Calculated properties

(111)-oriented rock-salt MgO/CaO superlattice, 3 and 1 cation planes in turn, stress-free, space group R-3m by r²SCAN+rVV10 (remark: not checked against measurements) => average bond length at the Mg sites 2.133 angstrom, shortest Mg–X bond (X = any bonded atom) 2.128 angstrom, ECN of Mg 6, max. Mg displacement from ideal site 0.13 angstrom, average bond length at the Ca sites 2.295 angstrom, shortest Ca–X bond (X = any bonded atom) 2.295 angstrom
(110)-oriented rock-salt MgO/ZnO superlattice, 3 and 1 cation planes in turn, stress-free, space group Pmmm by r²SCAN+rVV10 (remark: not checked against measurements) => average bond length at the Mg sites 2.098 angstrom, shortest Mg–X bond (X = any bonded atom) 2.079 angstrom, ECN of Mg 6, max. Mg displacement from ideal site 0.00 angstrom, average bond length at the Zn sites 2.119 angstrom, shortest Zn–X bond (X = any bonded atom) 2.102 angstrom